HSE12s gives wolframite indium tantalate a frequency of the lowest Γ-point optical mode (negative values denote imaginary frequencies) of 114.1 1/cm.

HSE06 gives Ni₂CuMo (I4̄m2) an electronic DOS in a window of about ±0.2 eV centered on the Fermi energy of 0.593 states/eV per atom and an average Fermi velocity of 3.658 10⁵ m/s.

MACE-MPA-0 (machine-learned potential) predicts that CdPb₄S₃Se₂ (I4mm) (remark: without LO-TO splitting) has a highest phonon wavenumber at q = 0 (without LO–TO splitting) of 225 1/cm.

HSE12 gives Al4GaPAs4 (R3m) a computed lowest direct band-gap energy E_dir of 2.585 eV and a mh* (harmonic average over directions) of 0.249 m_e.